DFT results

formula & system & method & substitution energy E$_{sub}$ [eV] \\
\hline
Fe$_2$NiTe$_2$ & Ga$_\text{Fe}$ center in a sheet, substituted fraction x = 1/8 & DFT-PBEsol & 0.31 \\